Simulation summary

## ZrAl3-type Pd3In, (100) plane strained biaxially by +2%
OFR2 results
energy relative to the unstrained cell: 6.307 meV/atom
mean in-plane stress, positive in tension: 3.265 GPa

## Cd2Ge2AsP3 in C2, monoclinic, ε = +2% along [100], all other strain components zero
r²SCAN+rVV10 results
energy relative to the unstrained cell: 3.316 meV/atom
uniaxial stress, positive in tension: 2.295 GPa

## wurtzite SiC, strained +2.25% in shear between [11-20] and [1-100]
PET-OMAD-S (machine-learned potential) results
energy relative to the unstrained cell: 3.038 meV/atom
shear stress: 4.191 GPa

## Ga4N3As in P3m1, trigonal, (10-10) plane strained biaxially by +3%
PBEsol results
remark: doubtful
energy relative to the unstrained cell: 19.13 meV/atom

## GeSi9C2 in Pmm2, +2.4% uniaxial strain along [100], other dimensions held
PET-MAD-S 1.6 (machine-learned potential) results
energy relative to the unstrained cell: 5.325 meV/atom
uniaxial stress, positive in tension: 4.443 GPa

## Ca3SeC3 in Cmmm, orthorhombic, ε = +1.5% along [010], all other strain components zero
PET-MAD-S 1.6+D3(BJ) (machine-learned potential) results
energy relative to the unstrained cell: 2.541 meV/atom
uniaxial stress, positive in tension: 2.570 GPa

## Al3PSb2 in I-4m2, tetragonal, biaxially strained by -4.5% in the (001) plane, cell otherwise fixed
PBEsol results
energy relative to the unstrained cell: 51.44 meV/atom
mean in-plane stress, positive in tension: -7.755 GPa

## Be2C3 in Pnnm, +1.2% uniaxial strain along [010]
r2SCAN results
energy relative to the unstrained cell: 0.770 meV/atom
uniaxial stress, positive in tension: 2.485 GPa

## NiAs-type BaO in P63/mmc, hexagonal, [1-100] axis strained uniaxially by -2.4%
SCAN results
energy relative to the unstrained cell: 2.890 meV/atom
uniaxial stress, positive in tension: -1.764 GPa

## lead tin sulfide (Pb3SnS4) in R-3m, rhombohedral, biaxially strained by +2.4% in the (0001) plane, cell otherwise fixed
PBEsol results
energy relative to the unstrained cell: 11.34 meV/atom
mean in-plane stress, positive in tension: 2.871 GPa

## TiNi2 intermetallic in Cmcm, orthorhombic, [010] axis strained uniaxially by +2%
HSE06 results
energy relative to the unstrained cell: 1.516 meV/atom
uniaxial stress, positive in tension: 1.829 GPa

## indium vanadium oxide (InVO4) in Cmcm, orthorhombic, (100) plane strained biaxially by -0.75%
LDA results
energy relative to the unstrained cell: 0.545 meV/atom
mean in-plane stress, positive in tension: -0.875 GPa

## AlB5P5As in Pm, monoclinic, [010] axis strained uniaxially by +2%
r2SCAN results
energy relative to the unstrained cell: 4.761 meV/atom
uniaxial stress, positive in tension: 5.652 GPa

## bismuth tungsten oxide (Bi2WO6) in Aea2, orthorhombic, ε = -2.25% along [010], all other strain components zero
PET-MAD-S 1.6 (machine-learned potential) results
energy relative to the unstrained cell: 2.488 meV/atom
uniaxial stress, positive in tension: -2.553 GPa

## InAl2PAs2 in P3m1, trigonal, ε = +2% along [0001], all other strain components zero
PET-MAD-S 1.6 (machine-learned potential) results
energy relative to the unstrained cell: 3.954 meV/atom
uniaxial stress, positive in tension: 2.637 GPa

## B1 ZnO, [001] axis strained uniaxially by -0.5%
rigid-ion Morse (force field) results
energy relative to the unstrained cell: 0.188 meV/atom
uniaxial stress, positive in tension: -1.343 GPa

## Sn6STe5 in P-3m1, trigonal, (10-10) plane strained biaxially by -4.5%
PET-OMat-S (machine-learned potential) results
energy relative to the unstrained cell: 21.55 meV/atom
mean in-plane stress, positive in tension: -2.527 GPa

## lanthanum platinum arsenide (LaPtAs) in I41md, tetragonal, (110) plane strained biaxially by +3%
SevenNet-0 (machine-learned potential) results
energy relative to the unstrained cell: 14.23 meV/atom
mean in-plane stress, positive in tension: 3.262 GPa

## MgZn4S4Se in R3m, rhombohedral, (0001) plane strained biaxially by +2%
PBEsol results
energy relative to the unstrained cell: 6.796 meV/atom
mean in-plane stress, positive in tension: 2.596 GPa

## InAl3Ga3P4Sb3 in Cm, monoclinic, (001) plane strained biaxially by -1.5%
PBEsol results
energy relative to the unstrained cell: 4.133 meV/atom
mean in-plane stress, positive in tension: -1.846 GPa

## cesium lead bromide (CsPbBr3) in I4/mcm, tetragonal, (110) plane strained biaxially by +1.6%
PBEsol results
energy relative to the unstrained cell: 3.010 meV/atom
mean in-plane stress, positive in tension: 0.746 GPa

## Pd2In3 in P-3m1, -2% uniaxial strain along [11-20]
r2SCAN results
remark: doubtful
energy relative to the unstrained cell: 2.372 meV/atom

## MnRh2Al3 intermetallic in P4/mmm, tetragonal, (001) plane strained biaxially by -0.75%
SevenNet-0 (machine-learned potential) results
energy relative to the unstrained cell: 0.570 meV/atom
mean in-plane stress, positive in tension: -0.869 GPa

## B1 PbS, [110] axis strained uniaxially by -0.5%
PBEsol results
energy relative to the unstrained cell: 0.145 meV/atom
uniaxial stress, positive in tension: -0.320 GPa